elementary step Mo(CO)6* + O* → Mo(CO)5* + CO2* on Mo(321)
functional: rev-vdW-DF2
remark: this method puts whole depositions too far uphill
reaction energy at infinite separation of the adsorbed species: 0.10 eV

H-transfer step from adsorbed CCHCHCHC(C)O to the Ir(211) surface, CCHCHCHC(C)O* → CCHCHCC(C)O* + H*
functional: r²SCAN+rVV10//rev-vdW-DF2
remark: not checked against measurements
reaction energy at infinite separation of the adsorbed species: -0.24 eV

Si(100)-(2×1), with one H on each dimer atom, etch step (*Si)2SiF2 + HF(g) + HF(g) → (*Si)SiF3 + *SiH + HF(g) (HF breaking the Si-Si back bond, with a second HF as the proton's relay; once the site has reacted with 1 HF), 1.18 nm² cell
functional: rev-vdW-DF2//r²SCAN+rVV10
remark: not checked against measurements; other bonds change too
reaction energy ΔE = E(separated products) − E(separated reactants): -1.11 eV
reaction energy to the adsorbed products, referenced to the separated reactants, excluding desorption: -1.31 eV
desorption energy (E_des) of the gas-phase product: 0.21 eV

CCCO* → C2* + CO* on Ru(10-15)
functional: rev-vdW-DF2
remark: not checked against measurements
reaction energy at infinite separation of the adsorbed species: -1.02 eV